a shorted capacitor of polar (Pca21) ZrO2 (111) between Ru(0001) electrodes, 6 cation planes thick, hcp Ru strained to fit the film, abrupt single-domain model, polarization counted from cubic fluorite, with 1/2 N added for each outermost cation at its top interface, at the bottom electrode by LDA on r2SCAN+rVV10 geometries (remark: the same calculation in r2SCAN+rVV10 missed its lab check; includes any change in the interface's bonding) → change in electron Schottky barrier height on polarization reversal (P away from minus toward the electrode) -0.17 eV
the gas-phase ligand exchange Si(CH2CH3)2(CH3)2 + Zn(C2H5)2 → Si(CH2CH3)3(CH3) + Zn(C2H5)(CH3) by r2SCAN-D4//ωB97X-D3(BJ) (remark: not checked against measurements) → ΔH‡ (298 K, singlet path, vs. separated reactants) 196.5 kJ/mol